cobalt (Co) (P63/mmc), randomly distributed C interstitials, 12.0 for every 100 sites of the host lattice, starting from ferromagnetic order / DFT-PBEsol / mean size of an atom's magnetic moment 1.22 μB / largest size of an atom's magnetic moment 1.76 μB